Calculated properties

compound, method, remark, result
P63/mmc Hf(0001) on P63/mmc MoSe2(0001), r²SCAN+rVV10, -, shortest film–substrate distance 2.68 Å; potential step due to the interface dipole -0.10 eV
P42/mnm NiF2(100) on Pm-3m SrTiO3(110), r²SCAN+rVV10 with HSE06 band edges, -, valence band offset (NiF2 relative to SrTiO3) -0.50 eV; conduction band offset (NiF2 relative to SrTiO3) 2.15 eV
trinickel silicide (111)/lanthanum copper oxyselenide (101), r²SCAN+rVV10 with HSE06 band edges, this method failed a lab check: a barrier's change between two metals on one substrate, φ_Bn 1.43 eV; φ_Bp 1.19 eV
amorphous Al0.8Lu0.2O1.5/gallium nitride heterojunction, r²SCAN with hybrid band edges, a learned potential made the glass; this method failed a lab check: barrier for electrons, electron tunneling barrier 2.42 eV
Ir(001) on ZnAl2O4(001) (spinel structure), r²SCAN+rVV10, -, interfacial separation 1.80 Å
Nb3In/3C-SiC(110) metal-semiconductor junction, r²SCAN with HSE06 band edges, this method failed its lab check, φ_Bn 0.23 eV; φ_Bp 1.99 eV
P63/mmc MgMoN2(0001) on Pnma Ca2GeO4(010), r²SCAN+rVV10, -, work of separation per unit area 1.93 J m⁻²; shortest film–substrate distance 1.97 Å; potential step due to the interface dipole 2.13 eV
NiZn/diamond(100) metal-semiconductor junction, r2SCAN, -, interface energy 3.33 J m⁻²
Ru3Zr on amorphous ZrO2, r2SCAN, a learned potential made the glass, vacuum WF of the gate electrode with the dielectric removed 3.822 eV; ideal work of separation with unrelaxed surfaces 3.055 J m⁻²
nickel monoaluminide (110)/hafnium monosilicide (001), r²SCAN+rVV10, -, work of separation per unit area 2.63 J m⁻²; shortest film–substrate distance 2.24 Å; work function difference (NiAl minus HfSi) 1.08 eV
In0.625Al0.25Ga0.125P/In0.75Al0.25As0.8125P0.1875 on InP(001), HSE06 + SOC, -, conduction band offset (In0.75Al0.25As0.8125P0.1875 relative to In0.625Al0.25Ga0.125P) -0.384 eV; valence band offset (In0.625Al0.25Ga0.125P relative to In0.75Al0.25As0.8125P0.1875) -0.288 eV; calculated band gap E_g of In0.625Al0.25Ga0.125P 1.729 eV; calculated band gap E_g of In0.75Al0.25As0.8125P0.1875 1.058 eV
Zr2N2S(0001)/SrZn2P2(0001), r²SCAN+rVV10, -, work of separation per unit area 0.61 J m⁻²; shortest film–substrate distance 2.24 Å; potential step due to the interface dipole -0.33 eV